{"formula": "isolated Ta adatom on Pt(111) under 3% biaxial compressive strain", "xc": "r²SCAN+rVV10", "remark": "the program warned about an electronic state", "nearest-neighbour distance to Pt at the preferred adsorption site [Å]": 2.35, "vertical distance above the outermost atom of the clean surface, at the minimum-energy site [Å]": 1.85, "Bader charge at the preferred adsorption site [e]": 1.42, "adatom spin moment magnitude (Hirshfeld) at the preferred adsorption site [μ_B]": 0.00, "ΔE_hcp-fcc [eV]": 0.035}